Simulation summary

Within AFQMC on cohesion (against r2SCAN), AuSiP (R3m) is found to have a correction by AFQMC to the cohesive energy of 0.10 eV per atom.
argutite (germania) was studied in AFQMC on cohesion (against r2SCAN), where its correction by AFQMC to the cohesive energy equals 0.07 eV per atom.
Within AFQMC on cohesion (against r2SCAN), Tl2Sr(CO3)2 (R-3m) is found to have a correction by AFQMC to the cohesive energy of -0.04 eV per atom.
SrBaNI (R-3m) was studied in AFQMC on cohesion (against r2SCAN+rVV10), where its correction by AFQMC to the cohesive energy equals -0.20 eV per atom.
spinel CdAl2O4 (Fd-3m) was studied in AFQMC on cohesion (against r2SCAN), where its correction by AFQMC to the cohesive energy equals 0.02 eV per atom.
Within AFQMC on cohesion (against r2SCAN), InNaRb2F6 (Fm-3m) is found to have a correction by AFQMC to the cohesive energy of 0.01 eV per atom.
Within AFQMC on cohesion (against r2SCAN), Mg4Te3S (Pmm2) is found to have a correction by AFQMC to the cohesive energy of 0.02 eV per atom.
pseudobrookite TiSc2O5 was studied in AFQMC on cohesion (against r2SCAN), where its correction by AFQMC to the cohesive energy equals -0.15 eV per atom.